r²SCAN+rVV10 run on P42/nmc HfO2 (001)/I-4 Cu2ZnSnSe4 (001) finished: work of separation = 0.53 J/m², shortest distance across = 2.06 Å, interface dipole = -0.67 eV
r²SCAN+rVV10 run on P-421c Pd4S(110) on C2/m Ca3V2O8(100) finished: shortest distance across = 2.15 Å, interface dipole = 0.87 eV
r²SCAN run on largely disordered Sc3V on amorphous HfSiO4 with 2 O/nm² between them (remark: a learned potential made the glass; this method failed its lab check) finished: effective work function = 4.005 eV
HSE06 + spin-orbit coupling run on Ge0.625Si0.375–Ge0.5Si0.5 heterointerface on Si(001) finished: electron barrier from the first layer into the second = -0.047 eV, hole barrier from the first layer into the second = 0.135 eV, calculated first layer's gap = 0.693 eV, calculated second layer's gap = 0.781 eV
r²SCAN+rVV10 with HSE06 band edges run on Pm-3m KMnF3 (110)/Ibam SiS2 (010) interface finished: valence offset (film less substrate) = 0.33 eV, conduction offset (film less substrate) = 1.53 eV
r²SCAN with HSE06 band edges run on SrSi on Si(001), with segregated Bi (remark: this method failed its lab check) finished: electron barrier = 0.42 eV, hole barrier = 0.69 eV
r²SCAN run on crystalline Ru3Pt/a-HfSiO4 interface, interfacial oxygen 7 nm⁻² (remark: a learned potential made the glass; this method failed its lab check) finished: effective work function = 5.952 eV
r²SCAN+rVV10 run on Im-3m Na (110)/F-43m ZnSe (110) finished: shortest distance across = 2.82 Å, interface dipole = -1.23 eV
r²SCAN run on LaZn on InAlAs2(110) finished: interface energy = -1.76 J/m²
r²SCAN run on Co3Mo/a-SiO2 interface (remark: a learned potential made the glass) finished: effective work function = 4.151 eV, work function of the parted electrode = 4.316 eV, unrelaxed work of separation = 1.060 J/m²
r²SCAN+rVV10 with HSE06 band edges run on 2D heterostructure MoSeS/HfSe2 (remark: this method failed a lab check: barrier for holes) finished: hole barrier from the lower sheet into the upper = 0.417 eV
r²SCAN with HSE06 band edges run on Hf2Ni/ZnO (000-1) contact (remark: this method failed its lab check) finished: electron barrier = -0.53 eV, hole barrier = 3.03 eV